ωB97M-V//ωB97X-D3(BJ) gives gaseous Fe(OH)(Me-amd)⁻ (rearranged, anion of: (N,N'-dimethylacetamidinato)(hydroxo)iron) a multiplicity of the most stable spin state of 4.
ωB97M-V/C-PCM//B3LYP-D4 predicts that the aqueous cleavage of the Si-O bond of SiF3-OPO(OH)2 (a cluster model of phosphosilicate glass) by F⁻ (3 further explicit waters, etchant at 1 mol/L, associative path) (remark: this method missed its lab check; the change with temperature is unreliable) has a log10 of the pseudo-first-order Eyring rate constant per bond in s⁻¹ at 80 °C and 1 mol/L etchant of 7.2.
r2SCAN + Boltzmann transport predicts that F-adsorbed RhAl(110) surface in the CsCl structure, 1 F atom per cell (100 Å² surface cell) (remark: this method missed its lab check on pure metals; a wider cell would probably scatter more) has a complement of the specularity parameter, 1 - p (0 for specular scattering) of 0.213, a Δρ·d per surface, thick-film limit, averaged over current directions of 6.02 μΩ cm nm, a surface-scattering contribution to the resistivity–thickness product per surface, thick-film limit, current along [001] of 5.64 μΩ cm nm, a surface-scattering contribution to the resistivity–thickness product per surface, thick-film limit, current along [1-10] of 6.48 μΩ cm nm, a diffuse electron scattering cross section per defect of 11.1 Å² and a defect-induced increase in the resistivity-thickness product, scaled to a defect density of 1 nm⁻² of 3.14 μΩ cm nm.
HSE06 on r2SCAN geometries gives an O atom (bonded to 1 Ga and 2 Zn; 3.16 Å from the defect) at interstitial H (charge +1; as a hydroxyl; nearest metals Ga at 2.4 Å, Zn at 2.6 Å, Ga at 2.6 Å, Ga at 3.1 Å and Zn at 3.1 Å) in InGaZnO<sub>4</sub> in the amorphous state (remark: such values missed their lab check; a learned potential made the glass) a C_Q (e²qQ/h) of ¹⁷O of 4.87 MHz.
ωB97X-D3(BJ) gives gaseous GeFI2⁻ (singlet, anion of: fluorodiiodogermyl radical) an internuclear separation R(Ge–F) of 1.798 Å, a distance from central Ge to ligand I of 2.670 Å, a F–Ge–I angle of 96 degrees and an I–Ge–I angle of 98 degrees.
r2SCAN+rVV10 predicts that a loss peak (mostly the O-H stretch of weakly hydrogen-bonded OH bonded to Si) in the infrared difference spectrum (after less before, reacting groups only, field normal to the surface, 20 cm-1 line width) of the step Mo(CO)6 → Mo(CO)5* + CO on (101) surface of α-cristobalite SiO<sub>2</sub> with 4.9 Q³ silanols/nm² (1.6 nm² cell) (remark: not checked against measurements; the product may have lower forms) has an IR intensity loss per cell (equivalent single line of the same peak height) of 25 km/mol.
r2SCAN gives Ti occupying a Sc site at the coincidence-site-lattice Σ3 (112)[1-10] symmetric tilt boundary in L1_2 Al<sub>3</sub>Sc (substituting for Sc 3.5 Å from the boundary plane, one solute atom per 1.64 nm²) (remark: not checked against measurements) a segregation energy relative to a substitutional site in bulk Al<sub>3</sub>Sc (negative = favorable segregation) of -0.19 eV.
spin-polarized r2SCAN+rVV10 on geometries relaxed without spin gives a short-circuited V(001)/BaTiO<sub>3</sub>(001)/V(001) capacitor with a tetragonal P4mm film (16 cation planes thick, ending in TiO2 below and BaO above, bcc V strained to fit the film, abrupt single-domain model, polarized away from the top interface, reached by spontaneous reversal from the opposite polarity) (remark: the same calculation in HSE06 missed its lab check; the electrode is strained by up to 5.9%; carriers spilled into the film in r2SCAN+rVV10, so barriers and fields reflect a pinned band edge, not the interface) an n-type Schottky barrier with polarisation pointing away from the interface of -0.42 eV, an electron injection barrier at the electrode to which the polarization points of -0.03 eV, a hole injection barrier at the electrode from which the polarization points away of 2.65 eV and a hole Schottky barrier height with polarization pointing toward the interface of 2.26 eV.
r2SCAN+rVV10//rev-vdW-DF2 predicts that the reaction BH3* → BH2* + H* on Rh(111) precovered with 7.0 Cl per nm² (1.01 nm² cell) (remark: the same calculation in rev-vdW-DF2 missed its lab check on clean surfaces' barriers; any barrier to entering the layer is left out; the slab's lower magnetic state isn't used) has an E<sub>a</sub>,app (from the gas-phase reactant) of -1.58 eV.
r2SCAN+rVV10 gives germanium substituting for molybdenum in 2H-MoSe<sub>2</sub> (remark: the spin is unsure) a number of unpaired electrons in the +1 charge state of 1, a number of unpaired electrons in the 0 charge state of 2, a number of unpaired electrons in the -1 charge state of 1, a number of unpaired electrons in the -2 charge state of 0.0, a m<sub>loc</sub>(Ge), q = +1, PAW-sphere projection of 0.00 μ_B and a m<sub>loc</sub>(Ge), q = 0, PAW-sphere projection of -0.01 μ_B.
DD-PBE0 on HSE06 geometries gives a sulfur substitutional paired with a boron substitutional in Si-I (charge 0, spin 1/2, about C3v symmetry, nucleus: Si with 4 Si at 2.35 to 2.38 Å, 3.79 Å from the atom with the most spin, mean of 6 alike) (remark: probably depends on the cell's size) a Voronoi atomic spin population ρ of 0.011 electrons.
r2SCAN+rVV10 gives wurtzite Al<sub>0.67</sub>Sc<sub>0.33</sub>N doped with Be on 18.8% of cation sites and charge-compensated by vacancies on 6.25% of the N sites (stress-free, one quasi-random Al23Sc16Be9N45 cell) a volume/cation of 22.44 Å3, a c/a ratio of 1.441 and an average internal structural parameter u of 0.4214.